Computed values

Formula	System	Method	Remark	Result
Si(100)-2×1 with the dangling bond of every dimer atom saturated by one H	etch step (*Si)SiBr3 + Br2(g) → *SiBr + SiBr4(g) (Br2 breaking the last Si-Si back bond; once the site has reacted with 2 HBr), A_cell = 1.18 nm²	HSE06-D3(BJ)//r2SCAN+rVV10	its k-points omit Γ, so the gap may be too wide	computed E_gap (thin slab, incl. surface states, before reaction) 2.24 eV; slab valence band maximum (VBM) including surface states, relative to vacuum, before reaction -5.80 eV; lowest unoccupied level of the slab relative to the vacuum level before reaction -3.57 eV
SiO2 (amorphous, OH surface density 4.1/nm²)	etch step (*O)SiF3 + HF(g) + MeOH(g) → *OH + CH3OH(g) + SiF4(g) (HF breaking the last Si-O back bond, with MeOH as the proton's relay; once the site has reacted with 2 HF), Si site, reactant r(Si-F) = 1.56, 1.57, 1.57 Å and r(Si-O) = 1.60 Å, rupture of the 1.60 Å bond, A_cell = 1.45 nm²	r2SCAN+rVV10	one patch of a glass that a learned potential made; one site of one small amorphous model; the surface is metastable, as it has a lower form	computed E_gap (thin slab, incl. surface states, before reaction) 6.43 eV; computed Eg (thin slab with surface states, after the step, any gaseous product desorbed) 6.06 eV
Ge(100)-2×1 with the dangling bond of every dimer atom saturated by one Br	etch step (*Ge)2(*GeBr)GeBr + H2O(g) + H2O(g) → (*Ge)2(*GeBr)Ge(OH) + HBr(g) + H2O(g) (H2O replacing Br, with a second H2O as the proton's relay), A_cell = 1.28 nm²	r2SCAN+rVV10	its k-points omit Γ, so the gap may be too wide	computed E_gap (thin slab, incl. surface states, before reaction) 1.26 eV; computed Eg (thin slab with surface states, after the step, any gaseous product desorbed) 1.28 eV
amorphous Si3N4 substrate covered with NH2 at 4.3 per nm² and NH at 4.3 per nm²	etch step (*N)2(*NH)Si(OH) + H2O(g) → (*N)(*NH)Si(OH)2 + *NH (H2O breaking the Si-N back bond (to *N), with a neighbouring group of the surface as the proton's relay), Si site with initial bond lengths Si-O 1.64 Å and Si-N 1.71, 1.79, 1.86 Å, breaking the 1.86 Å bond, 1.16 nm² cell	HSE06-D3(BJ)//r2SCAN+rVV10	one patch of a glass that a learned potential made; one site of one small amorphous model; the surface is metastable, as it has a lower form	computed E_gap (thin slab, incl. surface states, before reaction) 4.48 eV; slab valence band maximum (VBM) including surface states, relative to vacuum, before reaction -5.35 eV; lowest unoccupied level of the slab relative to the vacuum level before reaction -0.87 eV